{"formula": "scheelite-type YVO4", "sg": "I41/a", "case": "neutral O vacancy, 24-atom cell", "xc": "PBEsol", "theoretical widest gap near the Fermi level [eV]": 1.878, "theoretical gap between filled and empty levels [eV]": 0.000, "observed": "undoped YVO4 (I41/amd): optical gap = 4.0 eV (approximate absorption edge)"}
{"formula": "Ca3MgN6Nb2", "sg": "P1", "xc": "SevenNet-0 (machine-learned potential)", "shear modulus (Hill average) [GPa]": 39.41, "Young's modulus (Hill average) [GPa]": 106.0, "highest zone-centre vibration of the computed cell [cm⁻¹]": 737.1, "energy of mixing from Ca2NbN3 and Mg2NbN3 in the C2/c structure [meV/atom]": 25.99, "Poisson's ratio (Hill average)": 0.345, "longitudinal speed of sound in a polycrystal [km/s]": 6.602}
{"formula": "InLaSr2Te4", "sg": "P2/m", "case": "Te-site Se (next to 2 In, 1 La and 3 Sr), 1 in 16", "xc": "HSE06", "theoretical widest gap near the Fermi level [eV]": 0.512, "theoretical gap between filled and empty levels [eV]": 0.512}
{"formula": "As2PtY2", "case": "(11-20) slab, about 8 Å thick (on the ordered crystal's own axes), with Pd for the outermost Pt", "xc": "HSE06", "electron affinity [eV]": 3.42}